Computed values

Q: What does r²SCAN give for Fe5AgGe2 [R3m] (close pair)?
A: The density of states within about 0.4 eV of the Fermi level is 0.643 states/eV per atom, the spin polarisation near the Fermi level is -50.10 %, the net spin moment of the cell is 26.62 μB and the largest spin moment on one atom is 2.884 μB.

Task: estimate the PBEsol result for the (010) facet of LiC2HO2 [P-1] (14.1 Å film).
Answer: electron affinity 3.36 eV

Task: estimate the r²SCAN result for Ca4GeS5 [I4].
Answer: volume 22.9 Å³/atom

Q: What does B3LYP give for Mg-site Ag (AgMg) in zinc-blende magnesium selenide (1 in 27)?
A: The calculated widest gap near the Fermi level is 2.727 eV, the net spin moment of the cell is 1 μB and the largest spin moment on one atom is 0.171 μB.
Experimentally, undoped MgSe (zinc blende, F-43m) has a band gap of 4.05 eV (300 K).

Q: What does PBEsol give for the neutral W vacancy (VW) in tungsten tetraboride [P6_3/mmc] (40-atom cell, W-rich)?
A: The formation energy is 6.11 eV.

Task: estimate the r²SCAN result for a neutral native Si interstitial (Si_i) in Sc3Si5 [P31m] (24-atom cell, Sc-rich).
Answer: formation energy 3.09 eV

Q: What does r²SCAN give for the (110) facet of SrLa2 [I4/mmm] (5.3 Å film)?
A: The surface energy is 0.60 J/m2.

Task: estimate the PBEsol result for cubic rhenium trioxide.
Answer: density of states within about 0.4 eV of the Fermi level 0.232 states/eV per atom

Q: What does PBEsol+DMFT give for Co2Ni3Cu2 [Cm]?
A: The largest lasting moment of a d shell in the paramagnet is 1.053 μB, the largest instantaneous moment of a d shell is 1.673 μB and the mass enhancement of the quasiparticles is 2.500.

Task: estimate the r2SCAN+D3(BJ) result for Os3O6Br5Cl [Fmm2].
Answer: formation energy -0.74 eV/atom

Q: What does r²SCAN give for the (100) facet of V2Mo5 [C2/m] (9.6 Å film)?
A: The mean distance to the nearest neighbour is 2.588 Å, the distance between the film's outermost nuclei is 8.594 Å and the shortest distance between two atoms is 2.532 Å.

Task: estimate the optPBE-vdW result for Fe-site Os (OsFe) in Fe4Ir3Ni [C2/m] (1 in 16) (remark: not the ground state).
Answer: density of states within about 0.4 eV of the Fermi level 1.234 states/eV per atom, spin polarisation near the Fermi level 7.71 %, net spin moment of the cell 33.92 μB and largest spin moment on one atom 2.261 μB